Q: What does RPBE give for a neutral C-on-Si antisite defect (site 2 of 3) in 6H-SiC (48-atom cell)?
A: The theoretical widest gap in the density of states around EF is 1.885 eV and the theoretical energy gap between occupied and unoccupied states is 1.885 eV.
In the lab, undoped SiC (6H, P63mc) shows a band gap of 3.03 eV (0 K, indirect).

Q: What does PW91 give for a N substitutional in 3R graphite (C) (under -0.75% of biaxial strain in the (0001) plane, 3.12% N)?
A: The theoretical widest gap in the density of states around EF is 0.200 eV and the theoretical energy gap between occupied and unoccupied states is 0.000 eV.
As measured, undoped C (phase not stated) has a band gap of 5.5 eV (293 K, insulating carbon).